r²SCAN gives an O atom (bonded to 1 In and 2 Ga at 1.86 to 2.11 Å) in amorphous InGaZnO4 generated with a cooling rate of 3 K/ps (non-defective cell, melt-quench realization 3) (remark: such values missed their lab check; a learned potential made the glass) a quadrupole coupling C_Q of ¹⁷O of 4.85 MHz and a field-gradient asymmetry η of 0.29. r²SCAN predicts that an O atom (bonded to 3 In and 1 Ga; 3.08 Å from the defect) at an O vacancy (charge 0; the missing O was bonded to 3 In; nearest metals In at 1.8 Å, In at 2.0 Å, In at 2.0 Å, Ga at 3.2 Å and In at 3.6 Å) in amorphous In-Ga-O with In:Ga = 1:1 (remark: such values missed their lab check; a learned potential made the glass; the sign means little, as η is near 1) has a quadrupole coupling C_Q of ¹⁷O of -1.54 MHz and a field-gradient asymmetry η of 0.95.